Computed values

Calculations on tetragonal KNa3Te2 [P-4m2] with r2SCAN (remark: doubtful) yield a hole mass (harmonic mean over directions) of 1.036 m_e.